First-principles data

* amorphous SiO2 functionalized with 2.1 trimethylsilyloxy and 2.1 OH groups per nm², one impact of a neutral 25 eV Ar atom, incidence along the normal, impact parameter b = 1.55 Å to H at height 1.8 Å above the top and b = 1.67 Å to H at height 1.9 Å above the top, aimed 0.1 Å from the highest Si atom, slab at 0 K, at maximum projectile force: r²SCAN+rVV10 on r²SCAN geometries (remark: not checked against measurements; one trajectory, not a mean; a learned potential made the glass) potential energy (relative to the slab at rest and the projectile far away) 13.31 eV